DFT results

| crystal | symmetry | case | functional | remark | result |
|---|---|---|---|---|---|
| the gas-phase reaction SiI3N(C(CH3)(NCH(CH3)2))(CH(CH3)2) → CH3CH(CH3)NC(CH3)NC(CH3)CH3 + SiHI3 | - | - | CCSD(T)//PBE0-D3(BJ) | not checked against measurements | reaction enthalpy at 298 K 171.7 kJ/mol |
| amorphous Si3N4 with 4.3 NH2 and 4.3 NH per nm² | - | F atom (bonded to Si of the surface; F-surface Si 1.65 Å) of reacted XeF2 (split into Xe (with no bond to the surface) and 2 × F (on Si)), coverage 0.86 per nm² | PBEsol ΔSCF on r2SCAN+rVV10 geometries | its lab check passed, but had no case like this; one small patch, and a learned potential made the glass; the surface is metastable, as it has a lower form; other products may be lower | core-level F 1s binding energy (from the vacuum level of the adsorbate-free surface, calibrated to one measured line) 689.13 eV |
| amorphous InGaZnO4 generated with a cooling rate of 270 K/ps | - | O atom (bonded to 2 In and 2 Zn; 3.92 Å from the defect) at interstitial H (charge +1; as a hydroxyl; nearest metals Ga at 2.4 Å, Zn at 2.6 Å, Ga at 2.6 Å, In at 2.7 Å and In at 2.7 Å) | HSE06 on r2SCAN geometries | such values missed their lab check; a learned potential made the glass | quadrupole coupling C_Q of ¹⁷O 5.01 MHz |
| amorphous In-Ga-Zn oxide (In:Ga:Zn = 3:1:1) | - | O vacancy holding two H (charge +1; as two H on metals; the missing O was bonded to 1 In and 3 Zn; nearest metals Zn at 2.0 Å, Zn at 2.1 Å, In at 2.2 Å, Zn at 2.8 Å and Zn at 3.3 Å) | DFT-r2SCAN | not checked against measurements; a learned potential made the glass; the structure isn't a minimum in HSE06; this form is never the stable one in HSE06 | standard deviation of the whole ESR pattern from In, Ga and H hyperfine splittings 12.4 mT; standard deviation of the whole ESR pattern from In, Ga and H hyperfine splittings (without the nucleus that adds most) 6.6 mT; participation ratio of the spin (as a share of a cell of about 170 atoms) 0.069 |
| NiSi | Pnma | MnP-type structure, axes b < a < c, in shear on (100) along [010], other stresses relaxed | DFT-r2SCAN | this method missed its lab check; not well converged with the k-mesh, so an early peak may not be real | ideal shear strength (first peak of the true stress) 13.6 GPa; ratio of the ideal strength to the shear modulus 0.097 |
| MgF2(110) | - | reaction MgH* + F* + H2(g) → MgH2* + HF(g) at a top Mg atom (originally bonded to 5 F), 1.58 nm² cell | rev-vdW-DF2//r2SCAN+rVV10 | not checked against measurements; a state may be metastable | reaction energy of the ligand's uptake 2.48 eV |
| cubic nickel monoaluminide | Pm-3m | disorder due to antisite defects, S_LRO = 0.51, versus 1 for the ordered crystal and 0 for random site occupancy | LDA on PBEsol geometries | a cell changed shape, which a film might not allow | density of states at the Fermi level 0.44 states/(eV atom); energy above the perfect crystal 0.235 eV/atom |
| the gas-phase dissociation AlMe(NHtBu)⁺ → AlMe + NHtBu⁺ (rearranged) | - | - | ωB97M-V//ωB97X-D3(BJ) | not checked against measurements | dissociation energy at 0 K 1.78 eV |
| Pt3Ge | I4/mcm | r2SCAN structure | PBEsol + Boltzmann transport with a constant mean free path | the same calculation in r2SCAN missed its lab check; the lattice has imaginary phonons at 295 K in one or more functionals | ordinary weak-field Hall coefficient at 295 K (negative if electron-like) (field along a) 9.21 ×10⁻¹⁰ m³/C; ordinary weak-field Hall coefficient at 295 K (negative if electron-like) (field along c) -23.0 ×10⁻¹⁰ m³/C; ordinary weak-field Hall coefficient at 295 K (negative if electron-like) (averaged over directions) -1.52 ×10⁻¹⁰ m³/C |
| gas-phase reaction [InH2(NMe2)]2 → 2 InH2(NMe2) | - | - | a collision-limit estimate on r2SCAN-D4//PBE0-D3(BJ) | not checked against measurements | log10 of an upper bound on the high-pressure rate constant in s⁻¹ (200 °C) -1.8; log10 of an upper bound on the high-pressure rate constant in s⁻¹ (300 °C) 1.9; log10 of an upper bound on the high-pressure rate constant in s⁻¹ (400 °C) 4.5 |
| dissociation of adsorbed MoO3 into adsorbed MoO2 and O on Mo(321) | - | - | harmonic transition-state theory on rev-vdW-DF2 | this method missed its lab check on barriers | log10 of the forward rate constant in s⁻¹ (200 °C) 11.2; log10 of the forward rate constant in s⁻¹ (300 °C) 11.5; log10 of the forward rate constant in s⁻¹ (400 °C) 11.6; log10 of the backward rate constant in s⁻¹ (300 °C, per site at unit coverages) 3.5; log10 of the reaction probability per collision from the gas (300 °C) 0.0 |
| fcc Ir(111) junction with an C areal density of 3.5 × 10¹⁸ m⁻² between the two Ir leads | - | from bottom to top, no twist between close-packed directions, aligned leads | DFT-r2SCAN | this method missed its lab check; an idealized interface | work of separation (at the weakest cut) 4.46 J/m² |